formula; space group; method; formation energy per atom [eV/atom]
BaScGeH; P-6m2; DFT (LDA); -0.65